First-principles data

rev-vdW-DF2 gives matlockite-type barium hydride chloride a density of 4.21 g/cm³ and an energy above competing phases of -43 meV/atom. Experimentally, it has a density of 4.08 g/cm³ (PbClF type, 298 K).
a calculation of effective masses (r²SCAN on HSE06's structure, without spin-orbit coupling) gives HgAs2O6 [No. 162] a hole mass in the lightest direction of 0.73 mₑ, a hole mass in the heaviest direction of 1.34 mₑ, a holes' distance to the next band at their edge of 0.04 eV, an electrons' least distance to the next band, among the states near their edge of 4.12 eV and a holes' least distance to the next band, among the states near their edge of 0.00 eV.
optB86b-vdW predicts that HgO (mercuric oxide) [No. 186] has an energy of formation of -0.25 eV/atom. As measured, HgO (Pnma) has a formation enthalpy of -21.6 kcal/mol (291 K).
r²SCAN+rVV10 predicts that KAg5Se [No. 63] has a density of 7.71 g/cm³, an energy above competing phases of 62 meV/atom, a cohesive energy of 3.06 eV/atom and a states at Fermi level of 0.15 per eV per atom.